DFT results

Compound & Space group & Method & Mass per unit volume [g/cm3] & Cohesion energy [eV atom⁻¹] \\
\hline
LiZnPS$_{4}$ & No. 82 & DFT-r2SCAN & 2.57 & 3.40 \\